Simulation summary

Within r²SCAN on HSE06 geometries, In at the Ga position next to the Ga vacancy in wurtzite gallium nitride (P6_3mc, #186) (charge 0, spin 3/2, about Cs symmetry, nucleus: Ga with 4 N at 1.92 to 1.95 Å, 5.2 Å from the atom with the most spin, mean of 2 alike) (remark: the isotropic part lacks core polarization; in a test radical the isotropic part was over 25% off the all-electron value) is found to have an isotropic ⁶⁹Ga hyperfine coupling a of -33.3 MHz and an axial ⁶⁹Ga hyperfine coupling b (A∥ = a + 2b) of 0.33 MHz.
Ti at the Ga position next to an O interstitial in β-gallium oxide (charge 0, spin 1/2, on the Ga site with 6 O at a mean 2.00 Å, about C1 symmetry, nucleus: Ga with 6 O at 1.88 to 2.14 Å, 3.35 Å from the atom with the most spin) was studied in DD-PBE0 on HSE06 geometries (remark: this charge is never the stable one; the isotropic part lacks core polarization), where its isotropic ⁶⁹Ga hyperfine coupling a equals -30.2 MHz and its axial ⁶⁹Ga hyperfine coupling b (A∥ = a + 2b) equals 1.29 MHz.